Simulation summary

Formula & Symmetry & System & Method & Remark & Result \\
\hline
formation of SiCl₃* and Me-amd* from SiCl₃N(C(CH₃)(NCH₃))(CH₃)* on the Si-terminated (011) facet of IrSi (indexed with b < a < c) & - & Me-amd: N,N'-dimethylacetamidinate & optB88-vdW//rev-vdW-DF2 & not checked against measurements; a lower, chelated state may have been missed & ΔE of reaction with adsorbates at infinite separation -1.44 eV \\
gaseous Al(NMe2) & - & name: (dimethylamido)aluminium & CCSD(T)//ωB97X-D3(BJ) & not checked against measurements & adiabatic IE 7.91 eV \\
wurtzite GaN & - & Ga_N center, charge +1, spin 3/2, about C3v symmetry, nucleus: Ga with 4 N at 1.92 to 1.96 Å, 4.94 Å from the atom with the most spin, mean of 3 alike & DD-PBE0 on HSE06 geometries & - & ⁶⁹Ga quadrupolar coupling constant C_Q -10.7 MHz; spin density integrated over the atom's Voronoi cell 0.008 electrons \\
YNiGa intermetallic & Pnma & r²SCAN meta-GGA geometry, axes labelled c, a, b from longest to shortest & LAK & - & resistivity–mean free path product for transport along a, constant-λ approximation 14.7 ×10⁻¹⁶ Ω m²; ρλ along the b axis at constant λ 12.8 ×10⁻¹⁶ Ω m²; c-axis ρ₀λ figure of merit in the constant-mean-free-path approximation 24.1 ×10⁻¹⁶ Ω m²; resistivity × mean free path (constant MFP, based on direction-averaged conductivity) 16.0 ×10⁻¹⁶ Ω m² \\
gas-phase dissociation Rh(MeCp)(cod) → Rh(MeCp) + cod & - & cod: 1,5-cyclooctadiene & ωB97M-V//ωB97X-D3(BJ) & not checked against measurements & BDE at 0 K 3.46 eV \\
gaseous IrH(PF3) & - & name: hydrido(trifluorophosphine)iridium & binary-encounter-Bethe (BEB) theory on Hartree-Fock orbitals with an ωB97M-V threshold & not checked against measurements; Hartree-Fock's electronic state may differ from DFT's & ionization rate constant K_iz for Maxwellian electrons at T_e = 2 eV 5.2e-16 m³/s; ionization rate constant K_iz for Maxwellian electrons at T_e = 3 eV 3.3e-15 m³/s; ionization rate constant K_iz for Maxwellian electrons at T_e = 5 eV 1.8e-14 m³/s; ionization rate constant K_iz for Maxwellian electrons at T_e = 10 eV 8.3e-14 m³/s \\
reaction Rh(acac)(CO)2* → Rh(acac)(CO)* + CO* on Al/Rh-terminated RhAl(110) & - & acac: acetylacetonate & rev-vdW-DF2 & - & Rh–C distance in the transition state, breaking bond 3.13 angstrom; magnitude of the imaginary frequency at the transition state in the rigid-slab approximation 42 cm⁻¹; total net Bader charge of the adsorbed species in the TS geometry -0.99 e; ZPE(TS) − ZPE(reactant state) -0.01 eV \\
loss of OH from PO₂(OH) to give PO₂ in the gas phase & - & - & ωB97M-V//ωB97X-D3(BJ) & not checked against measurements & BDE at 0 K 4.54 eV \\